Calculated properties

Calculations on Zr₂Co₆B (Fm3̄m) with r²SCAN yield a μ_Zr of -0.23 μB, a μ_Co of 0.71 μB and a μ_B of -0.06 μB.
With r²SCAN, we obtain for Rb₂CmF₆ (P6̄2m) a magnetic moment per Cm site of 5.62 μB.
Calculations on La₃NiPt (C2/m) with r²SCAN yield a μ_Ni of 0.03 μB.
With r2SCAN+U+rVV10, we obtain for CoBr2·4H2O (P21/c) a μ_Co of 2.61 μB.
With r²SCAN, we obtain for Bi2In3O8 (C2/m) a μ_Bi of 0.03 μB.
With r²SCAN, we obtain for Ce2PuO6 (P-3m1) a μ_Ce of 0.04 μB and a μ_Pu of 3.61 μB.
With r2SCAN+rVV10, we obtain for U2HfSe6 (C2/m) a μ_U of 1.98 μB.
With r²SCAN, we obtain for MnRhP (Pnma) a μ_Mn of 3.56 μB, a μ_Rh of -0.11 μB and a μ_P of -0.12 μB.
Calculations on Pa₂UO₇ (R3̄m) with r²SCAN yield a μ_U of 1.67 μB.
Calculations on RaGdCl₅ (C2/c) with r2SCAN+rVV10 yield a μ_Gd of 6.96 μB.
Calculations on Fe₆Ge₂C (P4/mmm) with r²SCAN yield a μ_C of -0.04 μB.
With r2SCAN+U+rVV10, we obtain for KCo₂PdCl₈ (P1̄) a μ_Co of 2.53 μB and a μ_Pd of -0.52 μB.
With r²SCAN, we obtain for Ba3Sc2NpO9 (P-3m1) a μ_Np of 1.00 μB.
With r2SCAN+U, we obtain for Cs3PuO4(OH)2·H2O (P21/c) a μ_Pu of 0.99 μB.
With r2SCAN+U, we obtain for YScNpO₆ (P3̄1c) a μ_Np of 1.05 μB and a μ_O of -0.05 μB.
With r²SCAN, we obtain for Y8PdCu2 (C2/m) a μ_Pd of 0.05 μB.